- TlPrTe2 in R-3m: r2SCAN+rVV10 and r2SCAN Frohlich constant for electrons 1.56, binding energy of the electron polaron 25 meV, polaron-renormalized electron effective mass 0.80 m₀, Fröhlich polaron coupling constant for holes 0.827, Eb (hole polaron) 13 meV, polaron-renormalised hole mass 0.24 m₀